We ran RPBE//r²SCAN+rVV10 on the reaction HI(g) → I(surface) + 1/2 H2(g) on I-adsorbed Pt(111) (θ = 7.5 I/nm², initially adsorbate-free surface) (surface unit cell of 0.80 nm²) (remark: r2SCAN+rVV10 missed its lab check; a rebuilt layer, which a real surface needn't reach; r2SCAN+rVV10's magnetism here may be an artefact) and found that its integral reaction energy at this coverage, averaged from zero coverage is -0.61 eV.